Computed values

Q: What does revTPSS give for tetragonal Mg₃CaSr₂ (P4/mmm, No. 123)?
A: The mean density of states in a window of roughly ±0.2 eV centred on E_F is 0.886 states/eV per atom.

Task: estimate the DFT (r2SCAN) result for monoclinic MoW₂TaP₄ (C2, No. 5).
Answer: mean density of states in a window of roughly ±0.2 eV centred on E_F 0.479 states/eV per atom

Q: What does r2SCAN+SOC give for rhombohedral Al₃VZr₂ (R3̄m, No. 166) ([0001] axis strained uniaxially by +2.4%)?
A: The mean density of states in a window of roughly ±0.2 eV centred on E_F is 0.732 states/eV per atom, the max. atomic spin moment m_s is 1.427 Bohr magnetons and the maximum absolute local orbital moment is 0.040 Bohr magnetons.

Task: estimate the hybrid DFT (HSE06) result for orthorhombic Zn₃CuIr₂ (Cmmm, No. 65) (keeping the Ir₂AuZn₃ lattice).
Answer: mean density of states in a window of roughly ±0.2 eV centred on E_F 0.141 states/eV per atom